DFT results

With GLLB-SC, we obtain for SnZrS₃Te [P1, no. 1] ((1,1) superlattice) an electron effective mass of 0.65 m_e.
Calculations on CdMgSi₂As₂P₂ [C2, no. 5] ((1,1) superlattice) with DFT-r2SCAN yield an electron effective mass of 0.42 m_e.
With DFT-PBE, we obtain for Sr2SeS [P4/mmm] (3 + 3 superlattice) (remark: doubtful) an electron effective mass of 0.41 m_e.
Calculations on AgNaCl₂ [Pmmm, no. 47] ((3,3) superlattice) with DFT-r2SCAN yield an electron effective mass of 0.38 m_e.
With DFT-r2SCAN, we obtain for GaAlAsP [Pmm2, no. 25] ((2,2) superlattice) (remark: doubtful) an electron effective mass of 0.38 m_e.
Calculations on WSeS [P-3m1] (2 + 2 superlattice) with GFN1-xTB (tight binding) yield an electron effective mass of 0.68 m_e.
Calculations on ordered Ta₀.₅Nb₀.₅N [Imm2, no. 44] ((3,3) superlattice) with DFT-PBE yield an electron effective mass of 0.50 m_e.
Calculations on TiZrBa₂O₆ [P4/mmm, no. 123] ((2,2) superlattice) with PBE+U yield an electron effective mass of 0.73 m_e.